{"compound": "boron nitride (BN)", "space_group": "F-43m", "system": "Mg_B–C_N center, S = 1/2 center, net charge -1, symmetry ~C3v", "method": "DD-PBE0 on HSE06 geometries", "sum of B atomic spin populations [electrons]": 0.03, "sum of C atomic spin populations [electrons]": 0.64, "sum of Mg atomic spin populations [electrons]": 0.09, "sum of N atomic spin populations [electrons]": 0.24}
{"compound": "4H-silicon carbide", "space_group": "P6_3mc", "system": "Mg_Si–B_Si center, kk configuration on the Si sublattice in 4H, 0 charge state, total spin 3/2, near-C1 symmetry", "method": "r2SCAN on HSE06 geometries", "remark": "the ground state is unsure", "sum of B atomic spin populations [electrons]": 0.00, "sum of C atomic spin populations [electrons]": 2.77, "sum of Mg atomic spin populations [electrons]": 0.15, "sum of Si atomic spin populations [electrons]": 0.09}
{"compound": "hafnium orthosilicate (HfSiO4)", "space_group": "I4_1/amd", "system": "F_O–B_Si center, net charge -1, electron spin 1/2, roughly Cs local symmetry", "method": "HSE06", "remark": "this charge is never the stable one", "sum of B atomic spin populations [electrons]": 0.41, "sum of F atomic spin populations [electrons]": 0.00, "sum of Hf atomic spin populations [electrons]": 0.10, "sum of O atomic spin populations [electrons]": 0.33, "sum of Si atomic spin populations [electrons]": 0.16}